{"compound": "AlCaSi", "space_group": "P63/mmc", "method": "DFT (r2SCAN)", "E_form [eV per atom]": -0.45}
{"compound": "Ga2Ni4Sr", "space_group": "P42/mnm", "method": "DFT (r2SCAN)", "calculated E_g [eV]": 0.00}
{"compound": "AgLiF6", "space_group": "P-31c", "method": "r2SCAN+rVV10", "cell volume per atom [Å^3/atom]": 12.3}
{"compound": "Sr3NaSbO6", "space_group": "R-3c", "method": "DFT (r2SCAN)", "net spin moment [μ_B/atom]": 0.00}
{"compound": "IrCa2", "space_group": "Fm-3m", "system": "(331) face", "method": "DFT (PBE)", "workfunction [eV]": 2.84}
{"compound": "LiEr2NS2", "space_group": "P-3m1", "method": "hybrid DFT (HSE06)", "remark": "4f levels left out", "calculated lowest direct bandgap [eV]": 2.75}
{"compound": "ScPtZn", "space_group": "Pnma", "method": "DFT (r2SCAN)", "density ρ [g cm⁻³]": 9.82, "energy above the lowest-energy combination of other phases [meV per atom]": 25, "cohesive energy E_c [eV per atom]": 4.72, "DOS(E_F) [per eV per atom]": 0.44}
{"compound": "InSbO4", "space_group": "P21212", "system": "(011) face", "method": "r2SCAN+rVV10", "ionization potential (semilocal DFT) [eV]": 7.92, "semi-local DFT electron affinity (EA) [eV]": 6.52}
{"compound": "strontium in AlN", "method": "VASP (PBE+U)", "transition level referenced to the VBM [eV]": 1.495, "hole capture barrier [eV]": 0.415, "temperature position of the DLTS peak [K]": 745}
{"compound": "YAgSe2", "space_group": "Pnma", "method": "r2SCAN+rVV10", "density ρ [g cm⁻³]": 5.85, "energy above the lowest-energy combination of other phases [meV per atom]": 15, "cohesive energy E_c [eV per atom]": 4.64, "experiment": "YAgSe2 (orthorhombic, AgErSe2 type, P212121): density = 5.79 g/cm³ (X-ray density)"}
{"compound": "GeRuSe", "space_group": "Pbca", "system": "(001) surface", "method": "r2SCAN+rVV10", "surface energy per unit area [J/m2]": 0.99}
{"compound": "BeZnO2", "space_group": "Pna21", "system": "(100) face", "method": "DD-RSH-CAM, with the vacuum from r2SCAN+rVV10", "ionisation energy (DD-RSH-CAM) [eV]": 8.55, "E_vac − E_CBM (DD-RSH-CAM) [eV]": 1.99}
{"compound": "AuPt3Ba4", "space_group": "P-3m1", "method": "DFT (r2SCAN)", "cell volume per atom [Å^3/atom]": 31.4}
{"compound": "Ba2AlSbO6", "space_group": "Fm-3m", "method": "DFT (r2SCAN)", "E_form [eV per atom]": -2.70}
{"compound": "Pd deposited on Pd(100) at 400 K at a rate of 0.02 ML/s", "method": "VASP (PBE)", "intralayer diffusion barrier [eV]": 0.737, "log10 of the number of islands per cm²": 12.49, "uncovered seed fraction at 1 ML [%]": 31.3, "proportion of atoms entering the seed by place exchange [%]": 0.0}
{"compound": "Cu2SmLiP2", "space_group": "P-3m1", "system": "(0001) face", "method": "DFT (r2SCAN)", "surface energy per unit area [J/m2]": 0.63}